DFT results

| Crystal | Space group | System | Functional | Remark | Result |
|---|---|---|---|---|---|
| Bi₂InSbTe₆ | - | 2D sheet | LDA | doubtful | EA 5.17 eV |
| lanthanum iron aluminum oxide La₃FeAl₂O₉ | P4/mmm | - | PBEsol | - | DOS near E_F (about ±0.4 eV) 0.185 states/eV per atom; spin polarization near E_F -59.82 % |
| zirconium vanadium nitride ZrVN₂ | P4/mmm | - | PBE | doubtful | spin polarization near E_F 43.51 %; maximum site-projected spin moment 1.106 μ_B |
| Au2O3I | R-3m | at 8 GPa | PBEsol | - | a-axis lattice constant 6.377 angstrom; cell length c 15.72 angstrom; density 10.24 g/cm3; average distance from each atom to its closest neighbor 2.153 angstrom; shortest O–neighbor distance in the first coordination shell 2.006 angstrom; maximum distance from O to its first-shell neighbors 2.242 angstrom |
| Ba₂Ag₂PBi | P-6m2 | - | PBEsol | - | lowest zone-centre optic mode frequency (negative when imaginary) 30.54 1/cm |
| GePb4 | R-3m | - | PBEsol | - | DOS near E_F (about ±0.2 eV) 0.291 states/eV per atom; G_VRH 10.30 GPa; Hill Young's modulus E_H 28.06 GPa; C11 47.95 GPa; C12 24.39 GPa; C13 27.53 GPa |
| Cd₂SnSiO₆ | R3 | biaxially strained by -3.6% in the (10-10) plane | PET-OMat-S (machine-learned potential) | - | V/N 11.6 Å3/atom |
| zirconium niobium chromium nitride Zr₃Nb₂Cr₃N₈ | Pm | - | HSE06 | - | maximum site-projected spin moment 2.358 μ_B |
| Na4SSe | P4/mmm | +2% biaxial strain in the (001) plane, other dimensions held | PBEsol | doubtful | lowest zone-centre optic mode frequency (negative when imaginary) 115.5 1/cm |
| La-Sc-In compound La₂ScIn₉ | P-3m1 | biaxially strained by +2% in the (0001) plane | PBEsol | - | DOS near E_F (about ±0.4 eV) 0.505 states/eV per atom; avg. in-plane stress (+ = tension) 2.012 GPa |
| NbW4Ge3Si7 | Cm | - | PBEsol | - | ΔH_f -0.35 eV per atom |
| Cd₃MnAs₂I₂ | P3m1 | - | MACE-MPA-0 (machine-learned potential) | - | V/N 33.8 Å3/atom |